ordered AlP₀.₂As₀.₈ (R3m) / GGA-PBEsol / calculated minimum vertical band gap 1.973 eV
rutile titanium dioxide, +0.75% biaxial strain in the (001) plane / GW (G₀W₀@PBE) / calculated minimum vertical band gap 3.273 eV; vs observed: unstrained TiO2 (rutile, P42/mnm): smallest direct gap = 3.2 eV